DFT results

| Formula | System | Functional | Remark | Wad (Ti/upper Ir) [J m⁻²] |
|---|---|---|---|---|
| Ir/Ti/Ir trilayer of fcc Ir(111) and hcp Ti(0001), the Ti being 4 atomic planes thick | listed from the bottom up, matched at 16:13:16 surface cells, strained by up to 1.8%, each crystal's close-packed rows turned from the last one's by 14° then 14°, the two leads twinned | RPBE | the same calculation in r2SCAN missed its lab check; an idealized interface | 4.84 |